First-principles data

cubic perovskite TaKO3, -1% uniaxial strain parallel to [111] by r2SCAN (remark: doubtful) → lowest optical phonon at the zone centre (negative if imaginary) 36.54 cm⁻¹
CuGeNO (space group Pmmn) by HSE06 → lowest optical phonon at the zone centre (negative if imaginary) 64.55 cm⁻¹
Cd2MgCl6 (space group C2/m) by r²SCAN+D3(BJ) → volume 24 Å³/atom
CdPb2I6 (space group P-31m), -0.75% isotropic strain within the (0001) plane by PET-OMAD-S+D3(BJ) (machine-learned potential) → volume 36 Å³/atom
PSF3 (space group Pmn2_1) by r²SCAN+D3(BJ) → mean electron effective mass 0.62 m_e
Sn3Ga3Au2CuZr3 (space group P-1), -2% isotropic strain within the (010) plane by r2SCAN → calculated band gap 0.0 eV
wurtzite BeO (space group P63mc), +1.8% shear strain between [11-20] and [0001] by Tersoff (force field) → energy relative to the unstrained cell 1.227 meV/atom, shear stress 2.963 GPa
ordered WS0.25Te1.75 (space group P3m1) by r²SCAN+rVV10 → elastic constant C44 18.31 GPa, Poisson's ratio (Hill average) 0.187
Be4Na4AsP3 (space group I4mm), pressure: 3 GPa by PBEsol → lowest optical phonon at the zone centre (negative if imaginary) 139.2 cm⁻¹, mean electronic relative permittivity 7.691, long-wavelength refractive index (mean over directions) 2.773
AlAgO2 (space group Pna2_1), +3% uniaxial strain parallel to [001] by mBEEF → energy relative to the unstrained cell 4.698 meV/atom, uniaxial stress, positive in tension 3.842 GPa
ordered Ta0.5Nb0.5W (space group Imm2) by rev-vdW-DF2 → density of states within about 0.2 eV of the Fermi level 0.647 states/eV per atom, mean Fermi velocity 6.023 10⁵ m/s
MoAs (space group Cmcm) by mBEEF → density of states within about 0.2 eV of the Fermi level 0.843 states/eV per atom, mean Fermi velocity 4.242 10⁵ m/s